First-principles data

Task: estimate the BEEF-vdW result for ScAgGa(1 0 0) surface (Immm) (film 8.9 angstroms in thickness) (remark: doubtful: it includes the strain energy of another functional's geometry).
Answer: surface formation energy 1.2 J m-2

Task: estimate the r2SCAN+rVV10 result for LaCo4B4(0 0 1) surface (P42/n) (film 3.8 angstroms in thickness).
Answer: surface formation energy 2.9 J m-2

Q: What does PBEsol give for MgRhZn(0 0 1) surface (I4/mmm) (film 13.6 angstroms in thickness)?
A: The surface formation energy is 0.9 J m-2.

Q: What does HSE06 give for RuAgO4(0 1 0) surface (P-1) (film 9.6 angstroms in thickness) (remark: doubtful: it includes the strain energy of another functional's geometry)?
A: The surface formation energy is 0.2 J m-2.

Task: estimate the PBEsol result for Au3Sn2Bi(0 1 0) surface (P21/m) (film 8.4 angstroms in thickness).
Answer: surface formation energy 0.6 J m-2

Task: estimate the r²SCAN result for Pd8Ag(1 1 0) surface (I4/mmm) (film 11.7 angstroms in thickness).
Answer: surface formation energy 1.7 J m-2

Q: What does r2SCAN+SOC give for the (10-10) surface of Ca2VIr3 (P63/mmc) (9.5 Å film) (remark: doubtful: it includes the strain energy of another functional's geometry)?
A: The surface formation energy is 1.6 J m-2.

Task: estimate the PBEsol result for the (100) surface of LiBaGaP2 (C2/m) (16.2 Å film).
Answer: surface formation energy 0.9 J m-2

Task: estimate the LDA result for rock-salt PbTe(1 1 0) surface (Fm-3m) (film 13.7 angstroms in thickness) (remark: doubtful: it includes the strain energy of another functional's geometry).
Answer: surface formation energy 0.4 J m-2

Task: estimate the HSE06 result for the (010) surface of Ta3TiC3Si (Cm) (4.6 Å film) (remark: doubtful: it includes the strain energy of another functional's geometry).
Answer: surface formation energy 3.3 J m-2

Task: estimate the HSE06 result for Y2Sc3(1 1 0) surface (I4/mmm) (film 9.5 angstroms in thickness) (remark: doubtful: it includes the strain energy of another functional's geometry).
Answer: surface formation energy 1.0 J m-2

Q: What does HISS give for ordered Mg0.25Cd0.5Hg0.25Te(11-20) surface (R3m) (film 4.6 angstroms in thickness) (remark: doubtful: it includes the strain energy of another functional's geometry)?
A: The surface formation energy is 0.2 J m-2.